Calculated properties

Formula; Case; Theory; Remark; Result
surface reaction CH3NC(CH3)NCH* + O* ⟶ CH3NC(CH3)NC* + OH* on the Ru(0001) slab; -; harmonic transition-state theory on RPBE//rev-vdW-DF2; -; "lg(k_f/s⁻¹) at 200 °C, site-normalised, unit coverages -3.3; lg(k_f/s⁻¹) at 300 °C, site-normalised, unit coverages -0.3; lg(k_f/s⁻¹) at 400 °C, site-normalised, unit coverages 1.8; log10 of the reverse rate constant in s⁻¹ at 300 °C, per site at unit coverages 3.3"
reaction Mo(CH2CHCH2)Cp(CO)2* → Mo(CH2CHCH2)(CO)2* + (Cp)* on Mo(110); -; harmonic transition-state theory on optB88-vdW//rev-vdW-DF2; "the same calculation in rev-vdW-DF2 missed its lab check on barriers; it probably has a faster way to split; DFT didn't follow the whole path"; "log10 of the forward rate coefficient in s⁻¹ at 200 °C -0.4; log10 of the forward rate coefficient in s⁻¹ at 300 °C 2.1; log10 of the forward rate coefficient in s⁻¹ at 400 °C 3.8; log10 of the reverse rate constant in s⁻¹ at 300 °C, per site at unit coverages -2.9; log10 of the reactive sticking coefficient at 300 °C 0.0"
CO2* → CO* + O* on Ir(111) at a CO precoverage of 5.8 nm⁻²; 1.03 nm² cell; harmonic transition-state theory on r2SCAN+rVV10//rev-vdW-DF2; the same calculation in rev-vdW-DF2 missed its lab check on clean surfaces' barriers; "log10 of the forward rate coefficient in s⁻¹ at 200 °C 4.5; log10 of the forward rate coefficient in s⁻¹ at 300 °C 5.5; log10 of the forward rate coefficient in s⁻¹ at 400 °C 6.3; log10 of the reverse rate constant in s⁻¹ at 300 °C, per site at unit coverages 1.2; log10 of the reactive sticking probability at 300 °C, assuming no blocking by the layer -6.2"
elementary step Rh(CH3C(O)CHC(CH2)O)(C2H4)2* → Rh(C2H4)2* + CH3C(O)CHC(CH2)O* over the Rh(211) slab; -; harmonic transition-state theory on rev-vdW-DF2; this method missed its lab check on barriers; "log10 of the forward rate coefficient in s⁻¹ at 200 °C 4.5; log10 of the forward rate coefficient in s⁻¹ at 300 °C 6.1; log10 of the forward rate coefficient in s⁻¹ at 400 °C 7.2"